formula	symmetry	system	measured	method	remark	result
Bi8SnSi7O28	Cm	-	-	r2SCANh	-	computed bandgap 3.18 eV
KBS2	R-3c	-	-	HSE06 hybrid DFT	-	computed minimum direct band gap 3.76 eV
Ca$_{9}$Sn$_{3}$O$_{2}$	P-3m1	-	-	r2SCAN+rVV10	-	crystal density 3.61 g cm⁻³; energy above the lowest-energy combination of other phases 18 meV per atom; atomisation energy per atom 4.04 eV per atom
YRuAl	Pnma	-	-	r2SCAN+rVV10	-	magnetic moment 0.00 Bohr magnetons per atom
CdZn$_{7}$Sn$_{8}$As$_{16}$	I-4	-	-	HSEsol	-	magnetic moment 0.00 Bohr magnetons per atom
Zr$_{3}$PdGa$_{3}$	C2/m	-	-	r2SCAN meta-GGA	-	crystal density 7.54 g cm⁻³; energy above the lowest-energy combination of other phases 33 meV per atom; atomisation energy per atom 4.97 eV per atom; Fermi-level density of states 0.56 per eV per atom
cubic SrSnO3	Pm-3m	-	-	r2SCAN+rVV10	-	effective mass of electrons 0.24 m₀
ScNiSn	Pnma	-	-	r2SCAN meta-GGA	-	E$_{form}$ -0.65 eV per atom
Hf$_{2}$Co$_{2}$Zn(013) surface	Immm	-	-	r2SCAN meta-GGA	-	surface energy γ 2.16 J/m2
WGe2	Pnma	(001) surface	-	RPBE	-	surface energy γ 1.51 J/m2
3R-NbS$_{2}$(01-18) surface	R3m	-	-	r2SCAN+D4	-	surface energy γ 0.60 J/m2
In4Se3S2	C2/m	-	-	r2SCAN+rVV10	-	magnetic moment 0.00 Bohr magnetons per atom
chalcopyrite ZnSnP$_{2}$	I-42d	-	formation enthalpy -86.6 kJ/mol	r2SCAN meta-GGA	-	E$_{form}$ -0.28 eV per atom
Sc2Zr5O13	R3	-	-	HSE06 hybrid DFT	-	magnetic moment 0.00 Bohr magnetons per atom
Sc$_{2}$Fe$_{3}$Ru(10-11) surface	P6$_{3}$/mmc	-	-	r2SCAN+rVV10	-	surface energy γ 2.42 J/m2
double perovskite Sr$_{2}$CaIrO$_{6}$	-	-	-	r2SCAN meta-GGA	-	computed bandgap 0.64 eV
In$_{2}$VO$_{5}$	Pnma	-	-	r2SCAN meta-GGA	-	computed bandgap 0.00 eV
FeB-type YPt	-	-	-	r2SCAN meta-GGA	-	elongation of the Wulff polyhedron 1.05; flatness of the Wulff polyhedron 1.109; Wulff area fraction of the main facet family 35 %; average surface energy γ$_{avg}$ of the Wulff particle 1.28 J/m2; formation energy E$_{f}$ of 5 nm NPs -1.126 eV per atom; sphericity of the Wulff shape 0.94
Bi7WSi8O28	P1	-	-	r2SCAN meta-GGA	the magnetic order is undecided	magnetic moment 0.07 Bohr magnetons per atom
corundum-type In$_{2}$O$_{3}$(10-14) surface	R-3c	-	-	r2SCAN meta-GGA	-	surface energy γ 1.51 J/m2
Ga$_{16}$Sn$_{7}$TcO$_{32}$	Cm	-	-	r2SCAN meta-GGA	-	K$_{0}$ 61 GPa
LaCr$_{2}$B$_{6}$	Immm	-	-	r2SCAN meta-GGA	-	magnetic moment 0.00 Bohr magnetons per atom
BaBi$_{2}$O$_{4}$	C2/m	carbon in an interstitial position	-	r2SCAN+rVV10, against HSE06's band edges	-	donor energy level below the bottom of the conduction band 1.01 eV; energy separation between the deepest defect level and the nearest band edge 1.65 eV
monoclinic BaBiO3	C2/m	-	-	HSE06 with spin-orbit coupling	-	computed bandgap 0.59 eV